Simulation summary

compound & symmetry & case & functional & result \\
\hline
SnSi2O6 & C222 & - & PBE & CBM effective mass 0.63 m_0 \\
Zn7Se2Te5 & R3m & -2.4% biaxial strain in the (0001) plane & PBE & out-of-plane strain normal to (0001) 1.440 % \\
Y2Sc2AlN5 & R3m & - & PET-OMat-S (machine-learned potential) & cell volume per atom 12.2 Å3/atom \\
Ti2PdAu & Pmm2 & +1.5% uniaxial strain along [001] & PBE+SOC & mean density of states in a window of roughly ±0.2 eV centred on E_F 1.142 states/eV per atom; mean Fermi velocity ⟨v_F⟩ 2.571 10⁵ m/s \\